First-principles data

InGaZnO4 quenched into the amorphous state at 270 K ps⁻¹, O atom (bonded to 2 In and 1 Ga; to 3 In and 1 Ga without the defect; 3.11 Å from the defect) at an O vacancy (charge 0; the missing O was bonded to 2 In and 1 Ga; nearest metals In at 1.7 Å, In at 1.8 Å, Ga at 2.4 Å, Ga at 3.5 Å and In at 3.7 Å) | DFT (r2SCAN) (remark: such values missed their lab check; a learned potential made the glass; includes a lasting rearrangement of the glass) | ¹⁷O quadrupole coupling constant (C_Q): 4.05 MHz | electric field gradient asymmetry parameter: 0.37
a-InGaZnO (In:Ga:Zn = 1:1:2), O atom (bonded to 1 In, 1 Ga and 2 Zn; 3.87 Å from the defect) at interstitial H (charge -1; as H on metal; nearest metals Zn at 1.7 Å, In at 1.9 Å, Zn at 2.7 Å, Ga at 2.9 Å and Zn at 3.4 Å) | HSE06 on r2SCAN geometries (remark: such values missed their lab check; a learned potential made the glass; usually not the lowest form at this charge; includes a lasting rearrangement of the glass) | ¹⁷O quadrupole coupling constant (C_Q): -2.82 MHz
a-InGaZnO (In:Ga:Zn = 2:1:1), O atom (bonded to 3 In and 1 Ga; 2.61 Å from the defect) at interstitial H (charge -1; as H on metal; nearest metals Ga at 1.5 Å, In at 2.3 Å, In at 2.9 Å, In at 3.1 Å and In at 3.3 Å) | DFT (r2SCAN) (remark: such values missed their lab check; a learned potential made the glass; usually not the lowest form at this charge; includes a lasting rearrangement of the glass) | ¹⁷O quadrupole coupling constant (C_Q): -2.58 MHz | electric field gradient asymmetry parameter: 0.55
a-InGaZnO (In:Ga:Zn = 5:1:3), O atom (neighbours Ga at 1.89 Å (which has 4 O), Zn at 2.02 Å (4 O), In at 2.24 Å (6 O), In at 2.35 Å (5 O); 3.54 Å from the defect) at an O vacancy holding one H (charge +1; as H on metal; the missing O was bonded to 3 In and 1 Zn; nearest metals Zn at 1.6 Å, In at 2.1 Å, In at 2.6 Å, Zn at 3.0 Å and In at 3.0 Å) | LAK on r2SCAN geometries (remark: such values missed their lab check; a learned potential made the glass; the sign means little, as η is near 1) | ¹⁷O quadrupole coupling constant (C_Q): 1.24 MHz | electric field gradient asymmetry parameter: 0.61
amorphous In2O3, O atom (bonded to 4 In; 3.43 Å from the defect) at an O vacancy holding one H (charge +1; as H on metal; the missing O was bonded to 3 In; nearest metals In at 1.6 Å, In at 2.2 Å, In at 2.4 Å, In at 3.1 Å and In at 3.8 Å) | DFT (r2SCAN) (remark: such values missed their lab check; a learned potential made the glass; includes a lasting rearrangement of the glass; the sign means little, as η is near 1) | ¹⁷O quadrupole coupling constant (C_Q): 1.85 MHz | electric field gradient asymmetry parameter: 0.93
amorphous In-Ga-Zn oxide (In:Ga:Zn = 1:3:2), O atom (bonded to 2 Ga and 1 Zn at 1.86 to 2.04 Å), defect-free, quenched sample 1 | r2SCAN with semicore states (remark: such values missed their lab check; a learned potential made the glass) | ¹⁷O quadrupole coupling constant (C_Q): -3.46 MHz
amorphous In-Zn oxide (In:Zn = 1:3), O atom (bonded to 2 In and 2 Zn; 3.42 Å from the defect) at an O vacancy (charge +2; the missing O was bonded to 2 In and 1 Zn; nearest metals In at 2.3 Å, Zn at 2.3 Å, In at 2.7 Å, Zn at 2.8 Å and Zn at 2.9 Å) | LAK on r2SCAN geometries (remark: such values missed their lab check; a learned potential made the glass) | ¹⁷O quadrupole coupling constant (C_Q): 3.37 MHz
a-InGaZnO (In:Ga:Zn = 2:1:3), O atom (bonded to 2 Ga and 1 Zn; 3.49 Å from the defect) at interstitial H (charge +1; as a hydroxyl; nearest metals Zn at 2.3 Å, Zn at 2.4 Å, Ga at 2.5 Å, In at 2.9 Å and In at 2.9 Å) | HSE06 on r2SCAN geometries (remark: such values missed their lab check; a learned potential made the glass) | ¹⁷O quadrupole coupling constant (C_Q): 3.99 MHz